[HSE06] amorphous HfO2 on amorphous Al2O3, O atom (bonded to 3 Al at 1.77 to 1.83 Å; 2.4 Å from the defect's centre; 3.8 Å into the amorphous Al2O3 from the interface) at an O vacancy (charge +2; 3.1 Å into the amorphous Al2O3 from the interface) in a stack (remark: one small model of the interface; atoms move off their sites; the defect has rebonded away from its first site): intrinsic-atomic-orbital (IAO) charge of O (ground state) = -0.89 e
[HSE06] Si4O5N2/Si(001) interface, added O atom (bonded to 2 Si at 1.59 to 1.78 Å with an angle of 134°; 0.5 Å into the amorphous Si4O5N2 from the interface) at a Si dangling bond (backed by three Si, a model of the Pb1 centre) with added O (charge -1; 0.2 Å into the Si from the interface) in a stack (remark: one small model of the interface): intrinsic-atomic-orbital (IAO) charge of O (ground state) = -0.91 e
[HSE06] amorphous Al2O3 on an amorphous InGaZnO4 substrate, O atom (bonded to 1 Ga at 1.89 Å, 2 Zn at 2.05 to 2.06 Å and 1 In at 2.29 Å; 2.5 Å from the defect's centre; 5.7 Å into the amorphous InGaZnO4 from the other interface) at an O vacancy (charge 0; 6.4 Å into the amorphous InGaZnO4 from the interface) in a stack (remark: one small model of the interface): intrinsic-atomic-orbital (IAO) charge of O (ground state) = -1.03 e
[HSE06] orthorhombic Hf0.5Zr0.5O2(100) on amorphous Al2O3, O atom (bonded to 2 Al at 1.84 to 2.14 Å, 1 Hf at 2.22 Å and 1 Zr at 2.32 Å; 2.2 Å from the defect's centre; 0.1 Å into the amorphous Al2O3 from the interface) at an O vacancy (charge +2; at the interface) in a stack (remark: one small model of the interface; the alloy is an ordered stand-in): intrinsic-atomic-orbital (IAO) charge of O (ground state) = -0.85 e
[HSE06] amorphous Al2O3 on an amorphous SiO2 substrate, O atom (bonded to 2 Si at 1.60 to 1.64 Å with an angle of 123°; 2.7 Å from the defect's centre; 2.3 Å into the amorphous SiO2 from the interface) at interstitial H (charge -1; 4.5 Å into the amorphous SiO2 from the interface) in a stack (remark: one small model of the interface): intrinsic-atomic-orbital (IAO) charge of O (ground state) = -0.92 e
[HSE06] amorphous SiO2 with an orthorhombic Hf0.5Zr0.5O2(100) overlayer, O atom (bonded to 1 Si at 1.58 Å and 1 Hf at 2.00 Å with an angle of 125°; 3.7 Å from the defect's centre; 0.7 Å into the amorphous SiO2 from the interface) at an O vacancy with added 2 F (charge 0; 0.7 Å into the orthorhombic Hf0.5Zr0.5O2 from the interface) in a stack (remark: one small model of the interface; the alloy is an ordered stand-in): intrinsic-atomic-orbital (IAO) charge of O (ground state) = -0.85 e
[HSE06] SiO2 film on the Si(001) substrate in model 3, O atom (bonded to 2 Si at 1.62 to 1.63 Å with an angle of 143°; 4.3 Å from the defect's centre; 0.6 Å into the amorphous SiO2 from the interface) at a Si vacancy with added 2 H (charge 0; 3.4 Å into the Si from the interface) in a stack (remark: one small model of the interface): intrinsic-atomic-orbital (IAO) charge of O (ground state) = -0.90 e
[HSE06] amorphous Al2O3 on an amorphous In3GaZn2O8 substrate, O atom (bonded to 3 Al at 1.75 to 1.86 Å; 2.6 Å from the defect's centre; 4.9 Å into the amorphous Al2O3 from the interface) at an O vacancy with added H (charge +3; 4.7 Å into the amorphous Al2O3 from the interface) in a stack (remark: one small model of the interface; includes a wider rearrangement of the stack; atoms move off their sites; the passivant doesn't stay bonded at the defect): intrinsic-atomic-orbital (IAO) charge of O (ground state) = -0.90 e